First-principles data

ScAlO3 (R3m), +1% uniaxial strain along [11-20] / rev-vdW-DF2 / mh* (harmonic average over directions) 0.896 mₑ / energy relative to the unstrained structure 0.616 meV per atom / stress along the uniaxial loading direction (positive for tension) 2.102 GPa
hexagonal HfSiC2 (P6_3mc, hexagonal) / GGA-PBEsol / mh* (harmonic average over directions) 1.268 mₑ
orthorhombic ordered In0.5Sc0.5N (Pna2_1, orthorhombic) / GGA-PBE (remark: doubtful) / mh* (harmonic average over directions) 2.946 mₑ
AuLiBrI (P3m1) / PBE+D3(BJ) / mh* (harmonic average over directions) 0.706 mₑ
rhombohedral LuAl3O6 (R3, rhombohedral), +0.8% [1-100] uniaxial strain / r2SCAN meta-GGA (remark: doubtful) / mh* (harmonic average over directions) 2.440 mₑ
tetragonal Ca2ZnN2 (I4/mmm, tetragonal), under biaxial strain of +2.4% in the (001) plane, other dimensions fixed / GGA-PBE / mh* (harmonic average over directions) 0.813 mₑ / energy relative to the unstrained structure 8.752 meV per atom / average in-plane stress (σxx + σyy)/2 (tensile > 0) 3.651 GPa
trigonal In3AlGa2P6 (P31m, trigonal), under biaxial strain of +1% in the (0001) plane / optB86b-vdW / mh* (harmonic average over directions) 0.233 mₑ
WMoS3Se (P3m1), +3% uniaxial strain along [1-100] / GFN1-xTB (tight binding) / mh* (harmonic average over directions) 0.753 mₑ / energy relative to the unstrained structure 7.551 meV per atom / stress along the uniaxial loading direction (positive for tension) 4.419 GPa
Rb6TlAlO6 (Cm) / GGA-PBE (remark: doubtful) / mh* (harmonic average over directions) 9.335 mₑ
Ga4Se3S (R3m) / PBE+D3(BJ) / mh* (harmonic average over directions) 0.257 mₑ
monoclinic ordered Ge0.75Si0.25O2 (C2/m, monoclinic) / GLLB-SC / mh* (harmonic average over directions) 1.528 mₑ
rhombohedral ordered In0.5AlGa0.5S3 (R3, rhombohedral) / revPBE / mh* (harmonic average over directions) 0.639 mₑ
tetragonal PbTiO3 (P4mm) / GLLB-SC / mh* (harmonic average over directions) 0.606 mₑ
rhombohedral CdMnSeTe (R3m, rhombohedral), [0001] axis strained by +2%, remaining dimensions unchanged / PBE+U (remark: not the ground state) / mh* (harmonic average over directions) 0.179 mₑ / largest atomic spin magnetic moment 4.593 μ_B
orthorhombic TiO2 (Pnma, orthorhombic), under biaxial strain of -1.5% in the (001) plane / DFT-LDA / mh* (harmonic average over directions) 2.598 mₑ [measured: unstrained TiO2 (anatase, I41/amd): hole mass 0.8 m_e]
21R-SiC (R3m, rhombohedral), under biaxial strain of +0.5% in the (11-20) plane / GFN1-xTB (tight binding) / mh* (harmonic average over directions) 0.881 mₑ / energy relative to the unstrained structure 0.790 meV per atom / average in-plane stress (σxx + σyy)/2 (tensile > 0) 2.231 GPa [measured: unstrained SiC (phase not stated): hole mass 1 m_e (mean value)]
trigonal Li2SbOF5 (P3_1, trigonal) / DFT-LDA (remark: doubtful) / mh* (harmonic average over directions) 4.968 mₑ
rhombohedral ScGa2AlO6 (R3, rhombohedral), under biaxial strain of -2.25% in the (0001) plane / GGA-PBE / mh* (harmonic average over directions) 2.041 mₑ
trigonal YScGaN3 (P3m1, trigonal) / GGA-PBEsol / mh* (harmonic average over directions) 0.613 mₑ / arithmetic mean of the Voigt and Reuss shear moduli 81.13 GPa / modulus of elasticity (Hill average) 213.8 GPa / stiffness matrix element C11 347.9 GPa / stiffness matrix element C12 140.2 GPa
rhombohedral GeBiSbTe4 (R-3m, rhombohedral), +2% [1-100] uniaxial strain / DFT-LDA (remark: doubtful: the gap is so narrow that the bands may be inverted) / mh* (harmonic average over directions) 0.072 mₑ
orthorhombic ordered Sn0.5Si0.5O2 (C222_1, orthorhombic) / revPBE+D3(BJ) / mh* (harmonic average over directions) 3.710 mₑ
tetragonal Ba3HfO5 (I4/mcm, tetragonal) / DFT-LDA (remark: doubtful) / mh* (harmonic average over directions) 1.155 mₑ
tetragonal LaYNb2O8 (I-4, tetragonal), lattice fixed to that of LaScNb2O8 / RPBE (remark: doubtful) / mh* (harmonic average over directions) 1.921 mₑ
Mg2C (Fm-3m) / GGA-PBEsol (remark: doubtful) / mh* (harmonic average over directions) 0.339 mₑ
NbWReS6, sheet, +3.6% biaxial strain in its plane / GGA-PBE / mh* (harmonic average over directions) 2.096 mₑ / energy relative to the unstrained structure 35.88 meV per atom / average in-plane stress (tensile positive) 5.135 N/m
orthorhombic ordered Sr0.5Ca0.5CO3 (Pmc2_1, orthorhombic) / GGA-PBE (remark: doubtful) / mh* (harmonic average over directions) 4.162 mₑ
cubic Y2CdSe4 (Fd-3m, cubic) / DFT-LDA / mh* (harmonic average over directions) 0.289 mₑ
CuAu-I Ga0.5Al0.5As, under biaxial strain of -0.5% in the (001) plane / rSCAN / mh* (harmonic average over directions) 0.190 mₑ / energy relative to the unstrained structure 1.089 meV per atom / average in-plane stress (σxx + σyy)/2 (tensile > 0) -0.616 GPa
orthorhombic LiBiI4 (Imma, orthorhombic), under biaxial strain of +0.5% in the (001) plane / GGA-PBE (remark: doubtful) / mh* (harmonic average over directions) 1.648 mₑ
tetragonal ordered Mg0.5Zn0.5Se (P-4m2, tetragonal) / LAK / mh* (harmonic average over directions) 0.452 mₑ
tetragonal Ca2ZnO2Cl2 (I4/mmm, tetragonal), pressurized to 5 GPa / r2SCAN meta-GGA / mh* (harmonic average over directions) 0.705 mₑ
monoclinic ScInGaN3 (C2/m, monoclinic) / DFT-LDA / mh* (harmonic average over directions) 0.454 mₑ